An O atom (bonded to 1 Si at 1.65 Å and 2 Hf at 2.11 to 2.37 Å; 1.6 Å from the defect's centre; 0.1 Å into the amorphous SiO2 from the interface) at an O vacancy with added 2 H (charge +2; 0.1 Å into the monoclinic HfO2 from the interface) in a stack of monoclinic HfO2(001)/amorphous SiO2 stack was studied in HSE06 ΔSCF (remark: atoms' shifts narrowly missed their lab check; one small model of the interface; includes this model's interface dipole), where its O 1s XPS chemical shift from the mean line inside the monoclinic HfO2 layer of the defect-free stack equals 1.89 eV.
An O atom (in C8H10O2Ru; bonded to C, and to Ti of the surface; O-C 1.20 Å, O-surface Ti 2.22 Å) of the adsorbed product of the step Ru(dmbd)(CO)3 → Ru(dmbd)(CO)2* + CO* (dmbd = 2,3-dimethylbutadiene) on bare (100) face of TiN (surface coverage 0.86 nm⁻²) was studied in PBEsol ΔSCF on r²SCAN+rVV10 geometries (remark: not checked against measurements; the product may have lower forms), where its O 1s core-level shift relative to O bonded to C in gas-phase Ru(dmbd)(CO)3, with the work function of the adsorbate-free surface added equals -3.92 eV.
Within HSE06 ΔSCF, an O atom (bonded to 2 Si at 1.69 to 1.70 Å with an angle of 115°; 2.3 Å from the defect's centre; 2.1 Å into the amorphous Si3N4 from the interface) at a Si dangling bond (backed by three N) (charge 0; spin moment 1 μB; 2.3 Å into the amorphous Si3N4 from the interface) in a stack of SiO2 on the Si3N4 substrate in model 2 (remark: atoms' shifts narrowly missed their lab check; one small model of the interface; the mean of any spin-split line; includes this model's interface dipole) is found to have an O 1s CLS vs. mean BE inside defect-free a-SiO2 of -0.73 eV.
An O atom (neighbours In at 2.03 Å (which has 4 O), In at 2.14 Å (4 O), In at 2.17 Å (6 O); 2.0 Å from the defect) at an O vacancy (charge +2; the missing O was bonded to 4 In; nearest metals In at 2.2 Å, In at 2.2 Å, In at 2.7 Å, In at 3.4 Å and In at 3.7 Å) in amorphous In-Ga-Zn-O (In:Ga:Zn = 4:1:1) was studied in r²SCAN ΔSCF (remark: not checked against measurements; a learned potential made the glass; includes a lasting rearrangement of the glass; without the cell's charged background, about 0.2 eV higher per unit of positive charge), where its XPS chemical shift ΔE_b of the O 1s level relative to its mean in the defect-free film equals 0.19 eV.
Within r²SCAN ΔSCF, an O atom (of a hydroxyl; neighbours Zn at 2.08 Å (which has 5 O), In at 2.29 Å (4 O); H at 0.967 Å; 0.97 Å from the defect) at interstitial H (charge -1; as a hydroxyl; nearest metals Zn at 2.5 Å, In at 2.7 Å, Ga at 2.7 Å, Ga at 2.9 Å and Ga at 3.0 Å) in amorphous In-Ga-Zn-O (In:Ga:Zn = 2:1:2) (remark: a learned potential made the glass; it may ionize in a larger cell; metals trap two of the electrons, and in HSE06 such forms are almost never as stable as charge +1; includes a lasting rearrangement of the glass; without the cell's charged background, about 0.2 eV higher per unit of positive charge) is found to have a XPS chemical shift ΔE_b of the O 1s level relative to its mean in the defect-free film of 0.71 eV.
Within LAK ΔSCF on r²SCAN geometries, an O atom (of a hydroxyl; neighbours Zn at 2.01 Å (which has 4 O), Zn at 2.06 Å (5 O), In at 2.45 Å (6 O); H at 0.975 Å; 0.98 Å from the defect) at interstitial H (charge -1; as a hydroxyl; nearest metals Ga at 2.4 Å, Zn at 2.5 Å, Zn at 2.5 Å, In at 2.6 Å and In at 3.1 Å) in reduced-density amorphous InGaZnO4 (ρ = 5.24 g cm⁻³) (remark: a learned potential made the glass; metals trap two of the electrons, and in HSE06 such forms are almost never as stable as charge +1; includes a lasting rearrangement of the glass; without the cell's charged background, about 0.2 eV higher per unit of positive charge) is found to have a XPS chemical shift ΔE_b of the O 1s level relative to its mean in the defect-free film of 0.69 eV.
An O atom (in C2H7HfO3; bonded to H and Hf; accepting an H bond from O) of the adsorbed product of the step O-Hf(OMe)3* + H2O → O-Hf(OH)(OMe)2* + MeOH (earlier: Hf(OMe)4 monomer binds at O-H and loses OMe as MeOH) on α-cristobalite SiO2(101) surface with 4.9 single silanol groups per nm² (surface coverage 0.61 nm⁻²) was studied in PBEsol ΔSCF on r²SCAN+rVV10 geometries (remark: not checked against measurements; the product may have lower forms), where its shift in O 1s core ionisation energy relative to oxygen attached to 2 H in H2O gas equals -2.18 eV.
An O atom (neighbours Ga at 1.82 Å (which has 4 O), In at 2.07 Å (5 O), In at 2.17 Å (5 O)) in amorphous In-Ga-Zn-O (In:Ga:Zn = 2:1:1) (melt-quench model no. 5, without defects) was studied in LAK ΔSCF on r²SCAN geometries (remark: not checked against measurements; a learned potential made the glass), where its XPS chemical shift ΔE_b of the O 1s level relative to its mean in the defect-free film equals 0.10 eV.
Within r²SCAN ΔSCF on HSE06 geometries, an O atom (bonded to 3 Al at 1.76 to 1.93 Å; 4.4 Å from the defect's centre; 1.4 Å into the amorphous Al2O3 from the interface at the N face (000-1) of Al0.25Ga0.75N) at an O vacancy (charge +2; 1.1 Å into the amorphous Al2O3 from the interface at the N face (000-1) of Al0.25Ga0.75N) in a stack of Al2O3 on Al0.25Ga0.75N(0001) (remark: atoms' shifts narrowly missed their lab check; one small model of the interface; the glass has partly ordered; includes a wider rearrangement of the stack; not converged with the cell's size) is found to have an O 1s CLS vs. mean BE inside defect-free a-Al2O3 of 0.30 eV.
An O atom (bonded to H and Si, and to Si of the surface) of intact adsorbed SiMe3(OH) on adsorbate-free (111) surface of CoSi2 with Si/Co/Si as its top three atomic layers (surface coverage 0.91 nm⁻²) was studied in RPBE ΔSCF on r²SCAN+rVV10 geometries (remark: not checked against measurements), where its core-level O 1s binding-energy shift (relative to O bonded to H and Si in gaseous SiMe3(OH), after adding the adsorbate-free surface's work function) equals 0.22 eV.
Within LAK ΔSCF on r²SCAN geometries, an O atom (of a hydroxyl; neighbours Ga at 2.07 Å (which has 5 O), In at 2.21 Å (6 O), In at 2.46 Å (5 O); H at 0.986 Å; 0.99 Å from the defect) at interstitial H (charge -1; as a hydroxyl; nearest metals Ga at 2.5 Å, In at 2.7 Å, Ga at 2.8 Å, In at 3.0 Å and Zn at 3.1 Å) in amorphous In-Ga-Zn-O (In:Ga:Zn = 1:1:2) (remark: a learned potential made the glass; the structure isn't a minimum in HSE06; metals trap two of the electrons, and in HSE06 such forms are almost never as stable as charge +1; includes a lasting rearrangement of the glass; without the cell's charged background, about 0.2 eV higher per unit of positive charge) is found to have a XPS chemical shift ΔE_b of the O 1s level relative to its mean in the defect-free film of 1.43 eV.
Within RPBE ΔSCF on r²SCAN+rVV10 geometries, an O atom (bonded to 3 Rh of the surface; one of 2 alike) of the adsorbed product of the step O2 → O* + O* (O2 dissociates at its O-O bond) on bare Rh(111) (coverage 1.01 per nm²) (remark: not checked against measurements; the product may have lower forms) is found to have an O 1s binding energy shift relative to O bonded to 2 H in gas-phase H2O, with the work function of the adsorbate-free surface added of -5.01 eV.
Within r²SCAN ΔSCF, the carbon–oxygen complex (C_Si–O_i) in diamond cubic Si [Fd-3m] (charge 0, atom: O with 2 Si at 1.61 to 1.63 Å, part of the defect) (remark: such values missed their lab check; one k-point can split like atoms by about 0.3 eV) is found to have an O 1s core-level binding energy shift relative to interstitial O in charge state 0 of 0.16 eV, an O 1s BE shift due to initial-state effects, relative to the O_i defect at q = 0 of 0.18 eV and a final-state component of the O 1s CLS (vs. O_i with q = 0) of -0.02 eV.
The vacancy–hydrogen complex (Va_Al–H_i) in α-Al2O3 [R-3c] (charge -2, atom: O with 1 H at 0.99 Å and 3 Al at 1.87 to 1.99 Å, 1.0 Å from the defect) was studied in r²SCAN ΔSCF (remark: such values missed their lab check), where its O 1s XPS chemical shift relative to the defect-free host equals 0.80 eV, its initial-state term of ΔE_B(O 1s) (defective minus perfect crystal) equals 0.45 eV and its final-state term of the O 1s CLS (referenced to the defect-free bulk) equals 0.35 eV.
An O atom (bonded to 1 Si at 1.66 Å and 2 Hf at 2.23 to 2.27 Å; bonded to the added Si; 2.0 Å into the amorphous HfO2 from the electrode's outer plane) at Si on Ti's site (0.9 Å outside the electrode's outer plane) in a stack of amorphous HfO2 between TiN(001) electrodes with 5.2 more O per nm² was studied in r²SCAN ΔSCF (remark: atoms' shifts narrowly missed their lab check; one small model of the interface; the stack has a lower, rebuilt form; includes a wider rearrangement of the stack; atoms move off their sites), where its O 1s binding energy shift with respect to the same atom without the defect equals 1.20 eV.
An O atom (bonded to 1 Ga at 1.86 Å and 2 Zn at 1.87 to 1.90 Å; 1.2 Å into the amorphous InGaZnO4 from the interface) in a stack of a-HfO2-coated a-InGaZnO4 was studied in PBEsol ΔSCF on HSE06 geometries (remark: atoms' shifts narrowly missed their lab check; one small model of the interface), where its O 1s core-level shift with respect to the mean binding energy in the a-InGaZnO4 interior equals -0.56 eV, its initial-state contribution to the O 1s core-level shift relative to the mean line inside the amorphous InGaZnO4 equals -0.75 eV and its final-state screening component of the O 1s XPS shift from the mean line in the bulk-like region of the amorphous InGaZnO4 equals 0.19 eV.